DFT results

Within LAK on r²SCAN geometries, an In atom (bonded to 6 O; 3.66 Å from the defect) at an O vacancy holding two H (charge 0; as two H on metals; the missing O was bonded to 3 In and 1 Ga; nearest metals Ga at 1.8 Å, In at 2.3 Å, In at 2.7 Å, In at 2.7 Å and In at 3.4 Å) in amorphous In-Ga-Zn oxide (In:Ga:Zn = 3:1:1) (remark: such values missed their lab check, which had only other elements; a learned potential made the glass) is found to have a quadrupole coupling C_Q of ¹¹⁵In of -139 MHz. An In atom (bonded to 6 O at 2.06 to 2.58 Å) in amorphous ternary oxide containing indium and zinc in a mole ratio of 1 to 1 (defect-free, quenched sample 3) was studied in LAK on r²SCAN geometries (remark: such values missed their lab check, which had only other elements; a learned potential made the glass; the sign means little, as η is near 1), where its quadrupole coupling C_Q of ¹¹⁵In equals 264 MHz. An In atom (bonded to 6 O; 3.16 Å from the defect) at interstitial H (charge -1; as a hydroxyl; nearest metals Ga at 2.3 Å, In at 2.7 Å, In at 2.7 Å, Zn at 3.1 Å and In at 3.2 Å) in amorphous In-Ga-Zn-O (In:Ga:Zn = 3:1:2) was studied in HSE06 on r²SCAN geometries (remark: such values missed their lab check, which had only other elements; a learned potential made the glass; metals trap two of the electrons, and in HSE06 such forms are almost never as stable as charge +1; includes a lasting rearrangement of the glass), where its quadrupole coupling C_Q of ¹¹⁵In equals -184 MHz. Within LAK on r²SCAN geometries, an In atom (bonded to 5 O; to 6 O without the defect; 3.49 Å from the defect) at an O vacancy holding one H (charge +1; as H on metal; the missing O was bonded to 1 In and 3 Zn; nearest metals Zn at 1.9 Å, Zn at 2.3 Å, In at 2.6 Å, Zn at 2.9 Å and Ga at 3.2 Å) in amorphous phase of InGaZnO4 (270 K/ps quench) (remark: such values missed their lab check, which had only other elements; a learned potential made the glass; includes a lasting rearrangement of the glass) is found to have a quadrupole coupling C_Q of ¹¹⁵In of 347 MHz. Within HSE06 on r²SCAN geometries, an In atom (bonded to 5 O; 3.15 Å from the defect) at interstitial H (charge +1; as a hydroxyl; nearest metals In at 2.5 Å, In at 2.6 Å, In at 2.8 Å, In at 2.9 Å and In at 2.9 Å) in amorphous In-Ga-Zn-O (In:Ga:Zn = 10:1:1) (remark: such values missed their lab check, which had only other elements; a learned potential made the glass; the structure isn't a minimum in HSE06; includes a lasting rearrangement of the glass) is found to have a quadrupole coupling C_Q of ¹¹⁵In of 171 MHz. An In atom (bonded to 5 O at 2.04 to 2.42 Å) in amorphous In-Ga-Zn-O (In:Ga:Zn = 2:1:1) (defect-free, quenched sample 6) was studied in LAK on r²SCAN geometries (remark: such values missed their lab check, which had only other elements; a learned potential made the glass), where its quadrupole coupling C_Q of ¹¹⁵In equals 241 MHz. Within HSE06 on r²SCAN geometries, an In atom (bonded to 5 O; 3.57 Å from the defect) at interstitial H (charge -1; as H on metal; nearest metals In at 1.8 Å, In at 2.0 Å, In at 2.4 Å, In at 3.2 Å and In at 3.6 Å) in amorphous In-Ga-Zn oxide (In:Ga:Zn = 4:1:1) (remark: such values missed their lab check, which had only other elements; a learned potential made the glass; the structure isn't a minimum in HSE06; usually not the lowest form at this charge; includes a lasting rearrangement of the glass) is found to have a quadrupole coupling C_Q of ¹¹⁵In of 210 MHz. Within HSE06 on r²SCAN geometries, an In atom (bonded to 6 O; 3.46 Å from the defect) at interstitial H (charge +1; as a hydroxyl; nearest metals In at 2.6 Å, In at 2.6 Å, In at 2.6 Å, In at 3.1 Å and In at 3.5 Å) in In2O3 with an amorphous structure (remark: such values missed their lab check, which had only other elements; a learned potential made the glass) is found to have a quadrupole coupling C_Q of ¹¹⁵In of -215 MHz. Within LAK on r²SCAN geometries, an In atom (bonded to 6 O at 2.13 to 2.25 Å) in amorphous ternary oxide containing indium and gallium in a mole ratio of 1 to 1 (defect-free, quenched sample 3) (remark: such values missed their lab check, which had only other elements; a learned potential made the glass) is found to have a quadrupole coupling C_Q of ¹¹⁵In of -96 MHz. Within LAK on r²SCAN geometries, an In atom (bonded to 6 O at 2.08 to 2.25 Å) in amorphous In-Ga-Zn-O (In:Ga:Zn = 1:4:1) (defect-free, quenched sample 2) (remark: such values missed their lab check, which had only other elements; a learned potential made the glass) is found to have a quadrupole coupling C_Q of ¹¹⁵In of 151 MHz. Within r2SCAN, an In atom (bonded to 4 O; 3.78 Å from the defect) at interstitial H (charge -1; as H on metal; nearest metals Ga at 1.8 Å, In at 1.8 Å, In at 2.9 Å, Ga at 3.0 Å and Ga at 3.3 Å) in amorphous ternary oxide containing indium and gallium in a mole ratio of 2 to 1 (remark: such values missed their lab check, which had only other elements; a learned potential made the glass; usually not the lowest form at this charge) is found to have a quadrupole coupling C_Q of ¹¹⁵In of -329 MHz and a field-gradient asymmetry η of 0.57. An In atom (bonded to 5 O; 3.42 Å from the defect) at an O vacancy holding one H (charge -1; as H on metal; the missing O was bonded to 4 Zn; nearest metals Zn at 1.8 Å, Zn at 1.9 Å, Zn at 2.1 Å, Zn at 2.7 Å and Zn at 3.1 Å) in amorphous ternary oxide containing indium and zinc in a mole ratio of 1 to 5 was studied in HSE06 on r²SCAN geometries (remark: such values missed their lab check, which had only other elements; a learned potential made the glass; it may ionize in a larger cell; metals trap two of the electrons, and in HSE06 such forms are almost never as stable as charge +1), where its quadrupole coupling C_Q of ¹¹⁵In equals 191 MHz.